Simulation summary

IrGe₄ (P3₁21, trigonal), germanium-site platinum (site 2 of 3), 1 out of 24
functional: GAM
density of states within about 0.4 eV of the Fermi level: 0.272 states/eV per atom

strontium metasilicate (Pna2₁, orthorhombic), (010) facet, film thickness 22.5 Å
functional: r2SCAN meta-GGA
ionization potential: 5.68 eV

CrCs₂F₆, (110) slab, thickness ≈ 13 Å, H substituted for the outermost F
functional: HSE06 hybrid DFT
largest spin moment on one atom: 1.755 μB

Cu₂Ni₇ (P3̄1m, trigonal), (112̄0) facet, film thickness 4.3 Å
functional: EAM (force field)
surface energy: 3.29 J/m²

Ti₂WO₆, (101̄0) slab, about 13 Å thick, orientation given in the ordered crystal's axes, with vanadium in place of the outermost titanium
functional: r2SCAN meta-GGA
net magnetic moment: 0.30 μB per atom

KInBr3 (P-3), Ga substituting for In (site 2 of 2), 1 in 8
functional: SevenNet-0 (machine-learned potential)
substitution energy: 0.06 eV

SrCaPdGa (C2), Ge substituting for Ga, 1 in 7
functional: r2SCAN meta-GGA
density of states within about 0.4 eV of the Fermi level: 0.582 states/eV per atom

Sn₄OF₆ (P2₁2₁2₁, orthorhombic), (010) facet, film thickness 10.7 Å
functional: BLYP
remark: doubtful: it includes the strain energy of another functional's geometry
surface energy: 0.03 J/m²

Ag₂AuPt (P6̄m2, hexagonal), (112̄0) facet, film thickness 8.4 Å
functional: r2SCAN meta-GGA
surface energy: 1.31 J/m²

Al₆Ga₂Co (Immm, orthorhombic)
functional: MACE-MPA-0 (machine-learned potential)
lowest optical phonon at the zone centre (negative if imaginary): 88.64 cm⁻¹

Bi₂OS₂ (Cmc2₁, orthorhombic), neutral bismuth-site vacancy (4-fold site), 30 atoms per supercell, pure elements as reference
functional: GGA-PBEsol
formation energy: 3.55 eV

XA-type CoFe₂Si
functional: r2SCAN-L
theoretical band gap: 0.00 eV

TiHf₅C₆ (P3̄m1, trigonal), neutral carbon-site vacancy (site 2 of 3), 36 atoms per supercell, pure elements as reference
functional: PET-OMat-S (machine-learned potential)
formation energy: 0.48 eV

NbTi₇N₈ (R3̄m, rhombohedral)
functional: GGA-PBEsol
density of states within about 0.4 eV of the Fermi level: 0.410 states/eV per atom

CaSiN2 (I-42d), (110) surface, 9.2 Å film
functional: GGA-PBEsol
electron affinity: 1.74 eV

LaPdGa5 (P4/mmm), Sr substituting for La, 1 in 4
functional: MACE-MPA-0 (machine-learned potential)
substitution energy: 1.19 eV

palmierite-type Nb₂Ba₃O₈, niobium-site tin, 1 out of 4
functional: GGA-PBEsol
substitution energy: 7.13 eV

W₂SSe₃ (P3m1, trigonal)
functional: r2SCAN+rVV10
theoretical widest gap near the Fermi level: 0.803 eV
theoretical gap between filled and empty levels: 0.803 eV

Rb₃O₄F (I4/mmm, tetragonal)
functional: DFT-LDA
volume: 18.5 Å³ per atom

CoZr₆As₂ (P31m, trigonal), neutral native zirconium interstitial, 27-atom supercell
functional: HSE06 hybrid DFT
density of states within about 0.4 eV of the Fermi level: 0.599 states/eV per atom

Au₅Ba₄Ge₃ (Cm, monoclinic)
functional: TM
density of states within about 0.4 eV of the Fermi level: 0.400 states/eV per atom

lithium niobite (LiNbO₂), niobium-site platinum, 1 out of 8
functional: AM05
remark: doubtful
net spin moment of the cell: 0.001 μB
largest spin moment on one atom: 0.000 μB

Na2Al2SSe3 (C2), Sn substituting for Al, 1 in 8
functional: r2SCAN meta-GGA
substitution energy: 2.56 eV

CuSrO₂ (P2₁/m, monoclinic)
functional: MACE-MPA-0 (machine-learned potential)
volume: 14.7 Å³ per atom

TiSn2TaS8 (P2/m)
functional: rVV10
density of states within about 0.4 eV of the Fermi level: 0.286 states/eV per atom
shear modulus (Hill average): 21.28 GPa
Young's modulus (Hill average): 53.68 GPa
Poisson's ratio (Hill average): 0.262

Sc₄C₂SSe (P6̄m2, hexagonal), (112̄0) facet, film thickness 3.4 Å
functional: r2SCAN+SOC
remark: doubtful: it includes the strain energy of another functional's geometry
surface energy: 1.22 J/m²

La₈GeSe₄S₃ (R3̄m, rhombohedral), neutral lanthanum-site vacancy (next to 3 S and 3 Se), 32 atoms per supercell, pure elements as reference
functional: HSE06 hybrid DFT
remark: doubtful: it includes the strain energy of another functional's geometry
formation energy: 2.22 eV

LiAgAlGaS4 (I-4)
functional: DD-r2SCANH
theoretical band gap: 4.21 eV

hafnium tritelluride (P2₁/m, monoclinic), hafnium-site bismuth, 1 out of 8
functional: MACE-MPA-0 (machine-learned potential)
remark: doubtful: it includes the strain energy of another functional's geometry
substitution energy: 2.55 eV

Al₂Fe₃ (Fdd2, orthorhombic), (100) facet, film thickness 4.3 Å
functional: r2SCAN meta-GGA
remark: doubtful: the cell's symmetry or starting geometry may have kept it from a lower structure
density of states within about 0.2 eV of the Fermi level: 0.857 states/eV per atom
spin polarisation near the Fermi level: -44.27 %
largest spin moment on one atom: 2.780 μB

Au4Ag2CdSn2 (Cm)
functional: GGA-PBEsol
formation energy: -0.09 eV per atom

SnYLa₂ (P4/mmm, tetragonal)
functional: HSE06 hybrid DFT
bulk modulus: 46 GPa